Computed values

Within PBEsol, the chromium tantalum oxide CrTaO4 (I4_1md) ((001) plane strained biaxially by +2%) is found to have a maximum atom-resolved spin moment of 2.743 μB, an energy relative to the unstrained structure of 9.765 meV atom⁻¹ and a direction-averaged in-plane stress σ_ip (positive for tension) of 7.457 GPa.